DFT results

We ran r2SCAN+rVV10 on C14H10CoN8O2 in C2/m and found that its minimum C–H interatomic distance is 1.08 Å, its minimum C–N interatomic distance is 1.17 Å, its minimum O–N interatomic distance is 1.31 Å and its minimum Co–N interatomic distance is 2.07 Å.
We ran r²SCAN on As3LaMg3 in Pnma and found that its minimum Mg–As interatomic distance is 2.58 Å and its minimum La–As interatomic distance is 3.10 Å.
We ran r²SCAN on Zr2V3Ir in R-3m and found that its nearest-neighbour spacing d(V–V) is 2.59 Å, its minimum V–Ir interatomic distance is 2.60 Å and its minimum Zr–Ir interatomic distance is 3.04 Å.
We ran r²SCAN on FeNb6W in I4/mmm and found that its minimum Nb–Fe interatomic distance is 2.77 Å, its minimum Nb–W interatomic distance is 2.77 Å and its nearest-neighbour spacing d(Nb–Nb) is 2.83 Å.
When K3HgBr5 in I4/mcm is calculated with r2SCAN+rVV10, the minimum Hg–Br interatomic distance is 2.61 Å and the minimum K–Br interatomic distance is 3.19 Å.
When Ge2La3Ni2 in Immm is calculated with r²SCAN, the nearest-neighbour spacing d(Ni–Ni) is 2.39 Å, the minimum Ni–Ge interatomic distance is 2.47 Å, the minimum La–Ni interatomic distance is 2.90 Å and the minimum La–Ge interatomic distance is 3.15 Å.
When CsMo2O8Sm in P-3m1 is calculated with r²SCAN, the minimum Mo–O interatomic distance is 1.72 Å, the minimum Sm–O interatomic distance is 2.31 Å and the minimum Cs–O interatomic distance is 3.26 Å.
When F6Fr2KZn in Fm-3m is calculated with r²SCAN, the minimum Zn–F interatomic distance is 1.95 Å, the minimum K–F interatomic distance is 2.60 Å and the minimum Fr–F interatomic distance is 3.24 Å.
We ran r²SCAN on Ba2Ag3In4Ga in P-4m2 and found that its minimum Ag–In interatomic distance is 2.81 Å, its minimum In–Ga interatomic distance is 2.81 Å and its minimum Ba–In interatomic distance is 3.65 Å.
We ran r2SCAN+rVV10 on InLaSr2Te4 in P2/m and found that its minimum La–Te interatomic distance is 3.21 Å, its minimum In–Te interatomic distance is 3.30 Å and its minimum Sr–Te interatomic distance is 3.30 Å.
When Mg5Pd2In5 in C2/m is calculated with r²SCAN, the minimum Mg–Pd interatomic distance is 2.72 Å, the minimum Pd–In interatomic distance is 2.72 Å, the nearest-neighbour spacing d(In–In) is 2.87 Å and the minimum Mg–In interatomic distance is 2.90 Å.
When CuMn5Pt6 in Immm is calculated with r²SCAN, the minimum Mn–Pt interatomic distance is 2.69 Å and the minimum Pt–Cu interatomic distance is 2.70 Å.
We ran r²SCAN on Ba3Br2O5Y2 in I4/mmm and found that its minimum Y–O interatomic distance is 2.12 Å, its minimum Ba–O interatomic distance is 2.75 Å and its minimum Y–Br interatomic distance is 3.16 Å.
We ran r2SCAN+U on NbO24P6V3 in P1 and found that its minimum P–O interatomic distance is 1.50 Å, its minimum V–O interatomic distance is 1.81 Å and its minimum Nb–O interatomic distance is 1.93 Å.
We ran r²SCAN on In3Mg2Ni3 in P6_3/mcm and found that its minimum Ni–In interatomic distance is 2.60 Å and its minimum Mg–Ni interatomic distance is 2.68 Å.
We ran r²SCAN on NbO8P2Pb in C2/m and found that its minimum P–O interatomic distance is 1.50 Å, its minimum Nb–O interatomic distance is 1.95 Å and its minimum Pb–O interatomic distance is 2.62 Å.
We ran r²SCAN on Li2Na2SSe in P4mm and found that its minimum Li–S interatomic distance is 2.48 Å, its minimum Li–Se interatomic distance is 2.55 Å, its minimum Na–S interatomic distance is 2.84 Å and its minimum Na–Se interatomic distance is 2.89 Å.
When La2PdRh2Si3 in Amm2 is calculated with r²SCAN, the minimum Rh–Si interatomic distance is 2.42 Å, the nearest-neighbour spacing d(Si–Si) is 2.45 Å, the minimum Pd–Si interatomic distance is 2.49 Å, the minimum La–Pd interatomic distance is 3.16 Å and the minimum La–Si interatomic distance is 3.17 Å.
We ran r²SCAN on Ca5PdPt4 in P4/mmm and found that its minimum Ca–Pt interatomic distance is 2.98 Å and its minimum Ca–Pd interatomic distance is 3.05 Å.
When TlAg4F7 in P-1 is calculated with r²SCAN, the minimum Tl–F interatomic distance is 2.15 Å and the minimum Ag–F interatomic distance is 2.23 Å.
When Sr3Zn3Al8 in Immm is calculated with r²SCAN, the minimum Zn–Al interatomic distance is 2.60 Å, the nearest-neighbour spacing d(Al–Al) is 2.72 Å and the minimum Sr–Al interatomic distance is 3.26 Å.
We ran r²SCAN on Ni3Pt12W in P4/mmm and found that its minimum Ni–Pt interatomic distance is 2.70 Å, its nearest-neighbour spacing d(Pt–Pt) is 2.72 Å and its minimum W–Pt interatomic distance is 2.74 Å.
When SnTaTi in I4/mmm is calculated with r²SCAN, the minimum Ti–Sn interatomic distance is 2.81 Å and the nearest-neighbour spacing d(Ta–Ta) is 2.82 Å.
When AlNi2Sc8 in C2/m is calculated with r²SCAN, the minimum Sc–Ni interatomic distance is 2.55 Å, the minimum Sc–Al interatomic distance is 3.04 Å and the nearest-neighbour spacing d(Sc–Sc) is 3.09 Å.
We ran r²SCAN on Ag3ScZn8 in P3m1 and found that its nearest-neighbour spacing d(Zn–Zn) is 2.46 Å, its minimum Ag–Zn interatomic distance is 2.90 Å and its minimum Sc–Zn interatomic distance is 2.95 Å.
We ran r²SCAN on Mn3Nb2Pd in Ama2 and found that its nearest-neighbour spacing d(Mn–Mn) is 2.39 Å, its minimum Mn–Pd interatomic distance is 2.53 Å and its minimum Nb–Mn interatomic distance is 2.89 Å.
When Mo2P3 in P-6m2 is calculated with r²SCAN, the nearest-neighbour spacing d(P–P) is 2.17 Å and the minimum Mo–P interatomic distance is 2.40 Å.
When Mo9Rb2S11 in R-3c is calculated with r²SCAN, the minimum Mo–S interatomic distance is 2.39 Å and the minimum Rb–S interatomic distance is 3.08 Å.
We ran r²SCAN on La6Ag2Au in P-3m1 and found that its minimum La–Ag interatomic distance is 3.09 Å and its minimum La–Au interatomic distance is 3.21 Å.
When Br3INi2 in P-3m1 is calculated with r2SCAN+U+rVV10, the minimum Ni–Br interatomic distance is 2.57 Å and the minimum Ni–I interatomic distance is 2.71 Å.
We ran r²SCAN on Li4Pa3ZrSe8 in R-3m and found that its minimum Li–Se interatomic distance is 2.77 Å, its minimum Zr–Se interatomic distance is 2.80 Å and its minimum Pa–Se interatomic distance is 2.90 Å.
When RaPb3Se4 in Cmmm is calculated with r2SCAN+rVV10, the minimum Pb–Se interatomic distance is 3.06 Å and the minimum Ra–Se interatomic distance is 3.25 Å.